According to TASK, In₃S₄ (space group Fd-3m) (under biaxial strain of +2% in the (001) plane, other dimensions fixed) has a theoretical band-gap energy of 0.00 eV.

At the PBEsol level, Ag₅Al₄ (space group P-1) (uniaxial strain ∥ [001]: +0.75%) shows a theoretical band-gap energy of 0.00 eV.